DFT results

1. Ag2KSbSe4 (space group I-42m), neutral vacant K site, 32-atom cell: hybrid DFT (HSE06) (remark: doubtful: a missing or small moment may come from starting with too little spin, or none) calculated E_gap (HOMO-LUMO) 0.000 eV
2. ordered Sn0.125Ge0.75Si0.125 (space group Pm): DFT (PBEsol) calculated E_gap (HOMO-LUMO) 0.000 eV
3. ordered In0.25Ga0.75As0.5Sb0.5 (space group Cm), Sn replacing As (next to 3 Ga and 1 In), 12.5% Sn: GAM calculated E_gap (HOMO-LUMO) 0.000 eV
4. ordered Cd0.4Hg0.4Zn0.2Se (space group I-4m2), S replacing Se (next to 2 Cd and 2 Zn), 20% S: DFT (PBEsol) calculated E_gap (HOMO-LUMO) 0.000 eV
5. Ge2As2Te5 (space group P-3m1), Ir replacing Ge, 1 in 8: LAK (remark: doubtful: the moment doesn't fit the electron count, so bands are partly filled on this k-mesh) calculated E_gap (HOMO-LUMO) 0.000 eV
6. ordered Cd0.8Zn0.2S0.2Te0.8 (space group Cm), Br replacing Te (site 2 of 4), 1 in 12: DFT-LDA calculated E_gap (HOMO-LUMO) 0.000 eV
7. tetragonal copper cadmium germanium selenide, Rh replacing Ge, 1 in 4: optB86b-vdW calculated E_gap (HOMO-LUMO) 0.000 eV
8. ordered MoS1.25Se0.5Te0.25 (space group P3m1), Cl replacing S (site 3 of 5), 1 in 15: DFT (r2SCAN) (remark: doubtful: the moment doesn't fit the electron count, so bands are partly filled on this k-mesh) calculated E_gap (HOMO-LUMO) 0.000 eV
9. CdHg2ZnS4 (space group P3m1): DFT-LDA calculated E_gap (HOMO-LUMO) 0.000 eV
10. Bi10Se3 (space group R-3m): HSE06+D3(BJ) calculated E_gap (HOMO-LUMO) 0.016 eV
11. SnHgAg2Te4 (space group I-42m): DFT (r2SCAN) calculated E_gap (HOMO-LUMO) 0.000 eV
12. ordered GaP0.125As0.75Sb0.125 (space group Pm), Sn replacing As (site 6 of 6), 1 in 12: DFT-LDA calculated E_gap (HOMO-LUMO) 0.000 eV
13. K2NiF4-type dicalcium silicate, Ir replacing Ca, 1 in 10: DFT-LDA calculated E_gap (HOMO-LUMO) 0.715 eV
14. Cu3Mo2O9 (space group P-1), W substituting for Mo (site 2 of 2), 1 in 4: r2SCAN+rVV10 calculated E_gap (HOMO-LUMO) 0.890 eV
15. SnZnCoO4 (space group Imma), neutral Sn-on-Co antisite, 28-atom cell: hybrid DFT (HSE06) (remark: doubtful: the moment doesn't fit the electron count, so bands are partly filled on this k-mesh) calculated E_gap (HOMO-LUMO) 0.000 eV, net spin magnetisation per cell 7.75 μB, largest atomic spin magnetic moment 2.638 μB
16. tantalum tetrachloride (space group C2/m), neutral vacant Cl site (site 1 of 3), 40-atom cell: HSE12 calculated E_gap (HOMO-LUMO) 1.388 eV, net spin magnetisation per cell 1 μB, largest atomic spin magnetic moment 0.255 μB